Calculations on a pair of neutral Na and Ta atoms in vacuum (lowest electronic state found) with scalar-relativistic r2SCAN yield an energy of the HOMO with the atoms 0.6 Å apart of -3.58 eV, an energy of the HOMO with the atoms 0.7 Å apart of -4.37 eV, an energy of the HOMO with the atoms 0.8 Å apart of -4.82 eV, an energy of the HOMO with the atoms 0.9 Å apart of -3.86 eV, an energy of the HOMO with the atoms 1 Å apart of -3.18 eV and an energy of the HOMO with the atoms 1.1 Å apart of -2.77 eV.
Calculations on SiH3SiH2 adsorbed on the Ti-precovered Si-terminated C54-TiSi2(111) surface (17.6 Ti/nm²) (1.36 nm² cell) with r2SCAN+rVV10//rev-vdW-DF2 (remark: the same calculation in rev-vdW-DF2 missed its lab check on clean surfaces; may include the slab's own magnetism; an adsorbate has partly split) yield a formation energy ΔE_f with respect to gaseous SiH4 and H2 of -3.04 eV and a weakening of adsorption relative to the clean surface (positive if weaker) of -2.52 eV.
With RPBE-D3//r2SCAN+rVV10, we obtain for F2 on an amorphous HfO2 film surface with [OH] = 6.7 nm⁻² (coverage 0.84 per nm², reacted: split into 2 × F (on Hf), 1 F-F bond opened) (remark: not checked against measurements; one small patch, and a learned potential made the glass) a reactive adsorption energy from the gas (negative if exothermic) of -3.59 eV.
Calculations on a Ga atom (bonded to 4 O; 2.42 Å from the defect) at interstitial H (charge +1; as a hydroxyl; nearest metals Zn at 2.3 Å, Ga at 2.4 Å, Ga at 2.7 Å, Zn at 2.9 Å and Zn at 3.1 Å) in amorphous In-Ga-Zn oxide (In:Ga:Zn = 1:1:2) with r2SCAN meta-GGA (remark: not checked against measurements; a learned potential made the glass; includes a lasting rearrangement of the glass; without the cell's charged background, about 0.2 eV higher per unit of positive charge; with the core hole its sign may differ) yield an initial-state ΔBE(Ga 1s) vs. the Ga mean in the defect-free film of 0.10 eV and a ΔE_B(Ga 1s, initial state) with respect to the same site in the defect-free cell of 0.18 eV.
With binary-encounter-Bethe (BEB) theory on Hartree-Fock orbitals with an ωB97M-V threshold, we obtain for gaseous AlHF2 (name: difluorohydridoaluminium) (remark: not checked against measurements) a rate coefficient for ionization by electron impact (Maxwell–Boltzmann distribution, k_BT_e = 2 eV) of 2.1e-17 m³/s, a rate coefficient for ionization by electron impact (Maxwell–Boltzmann distribution, k_BT_e = 3 eV) of 3e-16 m³/s, a rate coefficient for ionization by electron impact (Maxwell–Boltzmann distribution, k_BT_e = 5 eV) of 3e-15 m³/s and a rate coefficient for ionization by electron impact (Maxwell–Boltzmann distribution, k_BT_e = 10 eV) of 2.2e-14 m³/s.
Calculations on substitutional erbium on the carbon site in 3C-CSi with HSE06 hybrid DFT (remark: a less sure level; a charge may not be stable; not checked against measurements; 4f levels left out) yield a (+4/+3) level relative to the valence band maximum of 0.27 eV and a (+4/+3) level's depth below the conduction band minimum of 1.96 eV.
Calculations on the reaction Mo(HN(CH3)2)N* → MoN* + HN(CH3)2* on Mo/N-terminated β-Mo2N(001) with r2SCAN+rVV10//rev-vdW-DF2 (remark: this method puts whole depositions too far uphill; the program warned about an electronic state) yield a reaction energy with each species adsorbed separately of 0.39 eV.
With r2SCAN with HSE06 band edges, we obtain for substitutional chromium on the magnesium site in MgO (magnesium oxide) (with the pure elements as reservoirs) (remark: not checked against measurements) an E_form (E_F at midgap) of 1.44 eV and a most stable charge state with the Fermi level at midgap of 1 e.
Calculations on Ta(CH3O)3(ads) → Ta(CH3O)2(ads) + CH3O(ads) on Al3Ta(110) with Al termination with rev-vdW-DF2 (remark: this method puts whole depositions too far uphill) yield a reaction energy with each species adsorbed separately of 0.34 eV.
With transition-state theory on rev-vdW-DF2//r2SCAN+rVV10, we obtain for tetrakis(tert-butoxo)hafnium adsorbed on a full inhibitor layer of acetic acid (bound by AcOH → C2H3O2* + ½ H2; 7.6 per nm²) on bare Ru(0001) (1.57 nm² cell, gas at 10 Pa) (remark: not checked against measurements; with estimated vibrations) a log10 of the equilibrium site occupancy (fraction of sites) by the intact molecule at 250 °C, neglecting reactions of -11.9.
With scalar-relativistic PBE0, we obtain for a pair of neutral K and Mn atoms in vacuum (lowest electronic state found, relative to the separate atoms) (remark: not checked against measurements) an interatomic potential at 0.5 Å of 926.5 eV, an interatomic potential at 0.6 Å of 532.2 eV, an interatomic potential at 0.7 Å of 294.7 eV, an interatomic potential at 0.8 Å of 171.5 eV, an interatomic potential at 0.9 Å of 109.0 eV and an interatomic potential at 1 Å of 72.17 eV.
Calculations on the reaction O-H* + Hf(NO3)4 → O-Hf(NO3)3* + HNO3 on amorphous Al2O3 with 7.2 OH per 100 Å² of surface (1.11 nm² cell, gas at 10 Pa) with transition-state theory on r2SCAN+rVV10 (remark: this method missed its lab check on sticking probabilities; includes a surface proton's move; one patch of a glass that a learned potential made; other bonds change too; the slab has a lower form) yield an Arrhenius parameter E_a for the rate constant from the adsorbed state at 250 °C of 1.08 eV, a log10 of the first-order pre-exponential factor for reaction of the adsorbed species in s⁻¹ at 250 °C of 13.0 and a base-10 logarithm of the unimolecular rate constant from the adsorbed state in s⁻¹ at 250 °C of 2.6.
Calculations on CCCCC* dissociation into CCCC* and C* on the Si-terminated PtSi(011) surface (lattice parameters b < a < c) with harmonic transition-state theory on optB88-vdW//rev-vdW-DF2 (remark: the same calculation in rev-vdW-DF2 missed its lab check on barriers; a much lower path may exist) yield a lg(k_fwd/s⁻¹) at 200 °C of -11.0, a lg(k_fwd/s⁻¹) at 300 °C of -6.8, a lg(k_fwd/s⁻¹) at 400 °C of -3.9 and a lg(k_rev/s⁻¹) at 300 °C, site-normalised, unit coverages of 1.3.
With r2SCAN meta-GGA, we obtain for B at a vacancy trap site in Mo in No. 229 (B next to 13 Mo) (remark: not checked against measurements) an interstitial B–vacancy binding energy without zero-point correction (positive = attractive) of 2.67 eV and a binding energy E_b between the vacancy and the B interstitial (zero-point vibrations included, positive if binding is favourable) of 2.76 eV.
With DFT (PBEsol), we obtain for Mg and Nb co-doped wurtzite GaN (25% and 12.5% of cation sites, respectively) (stress-free, one quasi-random Ga30Mg12Nb6N48 cell) (remark: not checked against measurements) a kt² of 5.2 %.
Calculations on layered hexagonal AlN, held flat, with Ge substituted on 18.8% of cation sites and 6.25% of cation sites left vacant for charge compensation (stress-free, one quasi-random Al36Ge9N48 cell) with r2SCAN meta-GGA (remark: not checked against measurements) yield an energy above the wurtzite phase of 234.7 meV per formula unit.
With r2SCAN+rVV10, we obtain for the etch step *ReCl2 + *Cl → ReCl3(g) (the Re is an adatom, and takes Cl from the terrace) on Re(0001) with 5.7 Cl/nm² on the terrace (1.05 nm² cell) a ZPE correction to E_a of -0.01 eV.
With LAK on r2SCAN geometries, we obtain for an O atom (bonded to 2 Ga and 1 Zn; 2.86 Å from the defect) at an O vacancy holding one H (charge +1; as H on metal; the missing O was bonded to 2 In and 2 Zn; nearest metals Zn at 1.8 Å, Zn at 1.8 Å, In at 2.6 Å, In at 2.7 Å and Ga at 2.8 Å) in amorphous InGaZnO4 cooled from the melt at 270 K/ps (remark: such values missed their lab check; a learned potential made the glass) a C_Q(¹⁷O) of 4.30 MHz.
With transition-state theory on RPBE//r2SCAN+rVV10, we obtain for the etch step (*N)SiF3 + HF(g) + NH3(g) → *NH + NH3(g) + SiF4(g) (HF breaking the last Si-N back bond, with NH3 as the proton's relay; once the site has reacted with 2 HF; the site also has a dative bond to *NH2) on a-Si3N4 with 4.3 NH2/nm² and 4.3 NH/nm² (at the Si that starts bonded to F at 1.61, F at 1.61, F at 1.63, N at 1.73 and N at 2.15 Å, whose 1.73 Å bond breaks, 1.16 nm² cell) (remark: r2SCAN+rVV10 missed its lab check on barriers; a higher saddle may lie on the way; its edge-sharing tetrahedra may be unusually reactive; one patch of a glass that a learned potential made; one site of one small amorphous model; the surface is metastable, as it has a lower form) a log10 of the rate constant in s⁻¹ for reaction from the adsorbed state at 25 °C of -4.8, a log10 of the rate constant in s⁻¹ for reaction from the adsorbed state at 250 °C of 2.3 and a log10 of the rate constant in s⁻¹ for reaction from the adsorbed state at 600 °C of 6.0.
Calculations on interstitial H in amorphous In-Ga-Zn oxide (In:Ga:Zn = 5:1:6) (charge +1, as a hydroxyl whose O is bonded to Zn at 2.01 Å, Zn at 2.08 Å, Zn at 2.14 Å, with the next O 2.11 Å from H) with r2SCAN meta-GGA (remark: a learned potential made the glass; this method's wavenumbers just missed their lab check) yield a calculated harmonic O-H stretch frequency of 3593 1/cm, a R_O-H of 0.974 Å and a Bader charge on H of 0.59 e.
With r2SCAN meta-GGA, we obtain for Si impurity at the fcc-Cu Σ13(320)[001] STGB (substituting for Cu 1.3 Å from the boundary plane, one solute atom per 0.69 nm²) (remark: this method missed its lab check) an E_seg vs. substitutional solute in bulk Cu (E_seg < 0: segregation favored) of -0.04 eV.
Calculations on interstitial F next to interstitial H in α-quartz SiO2 in P3221 (charge +1, spin 1/2, about C1 symmetry, nucleus: H with 1 O at 1.01 Å, part of the defect, 4.11 Å from the atom with the most spin) with PBEsol on HSE06 geometries (remark: HSE06, which gave the structure, may spread the hole too far) yield a ¹H isotropic hyperfine coupling constant of 1.83 MHz, an axial component b of the ¹H hyperfine tensor (with A∥ = a + 2b) of 1.08 MHz and a Voronoi spin population of the atom of 0.001 electrons.
Calculations on the gas-phase dissociative electron attachment e⁻ + Zr(NMe2)(OH)2 → Zr(OH)2 + NMe2⁻ with CCSD(T)//ωB97X-D3(BJ) (remark: not checked against measurements; a ground state's spin is unsure) yield a thermochemical threshold E_th(0 K) of 3.66 eV.
With r2SCAN meta-GGA, we obtain for a vacant O site near the interface of SiO2 on 4H-SiC (0001) and (000-1) (0.4 Å into the amorphous SiO2 from interface 2, the C face, (000-1), of 4H-SiC against SiO2, total charge +1, reaction: among the atoms of Si-H-C, a step that breaks C-H and forms C-Si and O-H) (remark: one path at one site in one model; a more direct path may be much lower; more than one step, with one saddle converged; not checked against measurements) an E_a,fwd of 1.67 eV.
With HISS + transition-state theory with r2SCAN prefactors, we obtain for V_O in amorphous In-Ga-Zn-O (In:Ga:Zn = 1:4:1 at. ratio) (174-atom sample no. 2) (remark: a learned potential made the glass; not checked against measurements) a log10(D [cm²/s]) (q = +2, T = 100 °C) of -21.6, a log10(D [cm²/s]) (q = +2, T = 200 °C) of -17.4, a log10(D [cm²/s]) (q = +2, T = 300 °C) of -14.6 and a log10(D [cm²/s]) (q = +2, T = 400 °C) of -12.6.
With ωB97M(2)//PBE0-D3(BJ), we obtain for the gas-phase reaction [W(OEt)5]2 → 2 W(OEt)5 (remark: not checked against measurements; a ground state's spin is unsure) a ΔH_298K of dissociation of 170.5 kJ/mol.
Calculations on an O atom (neighbours Zn at 1.96 Å (which has 4 O), Zn at 1.98 Å (4 O), Zn at 1.98 Å (4 O), Zn at 2.13 Å (4 O); 2.45 Å from the defect) with the most spin in its sphere at interstitial H (charge 0; as H on metal; nearest metals Zn at 1.7 Å, Zn at 1.7 Å, Ga at 2.9 Å, Zn at 3.0 Å and Zn at 3.1 Å) in amorphous GaZnO_x (Ga/Zn = 1/5) with r2SCAN meta-GGA (remark: a learned potential made the glass; the structure isn't a minimum in HSE06; this form is never the stable one in HSE06) yield a Fermi contact coupling A_iso of ¹⁷O of -38.0 MHz, a smallest-magnitude principal value of the ¹⁷O hyperfine tensor of -10.0 MHz, a principal value of A(¹⁷O) with the second-largest magnitude of -11.0 MHz and a principal value of A(¹⁷O) with the largest magnitude of -93.0 MHz.
Calculations on C14 ZrAl2 in P63/mmc with r2SCAN+rVV10//rev-vdW-DF2 yield a harmonic formation enthalpy at 298 K of -0.615 eV per atom.
Calculations on a nitrogen interstitial defect in ZnO (zinc oxide) (net spin 0 μB at charge +3 and 1 μB at charge +2) with HISS + one-dimensional multiphonon theory with HSE06 coupling (remark: the same atoms are lower as another defect; one charge is never the lowest (negative U); the repulsion is overstated; such values missed their lab check badly, and real capture can be far faster) yield a σ_p(T = 300 K) for direct multiphonon capture of a hole at a defect of charge +2 of 6.3e-21 cm².
With r2SCAN-D4//ωB97X-D3(BJ), we obtain for the dissociative attachment process e + SiFBr2I → I⁻ + SiFBr2 in the gas phase (remark: not checked against measurements) a thermochemical threshold E_th(0 K) of -0.01 eV.
With LDA on r2SCAN+rVV10 geometries, we obtain for a freestanding Hf0.5Zr0.5O2 membrane with (111) faces and 4 cation layers, derived from the polar oIII polymorph (Pca2_1) (polar axis c, Hf and Zr in alternate planes, 1×2 cell, with 1 × (O²⁻ added on the positive face and O²⁻ taken off on the negative face) per 91 Å² cell) (remark: not checked against measurements) a γ_surf (mean of both faces) of 1.54 J/m^2, an energy measured from that of the bulk P21/c monoclinic structure of 588.0 meV per cation, an energy of the parent bulk crystal relative to the bulk monoclinic (P21/c) phase of 43.3 meV per cation, a total-energy difference from the pristine slab per charge pair introduced at the surfaces (negative = stabilizing) of -0.280 eV and a vacuum level difference between the polar faces (positive minus negative) of 0.15 eV.
With HSE06 hybrid DFT, we obtain for a Si dangling bond (backed by two Si and one O) near the interface of Al2O3/SiO2 on Si(001) (0.6 Å into the Si from interface 1, the upper (001) face of Si against SiO2) (remark: one site in one model; this method failed its lab check) an effective correlation energy U_eff at charge state 0 of 0.93 eV.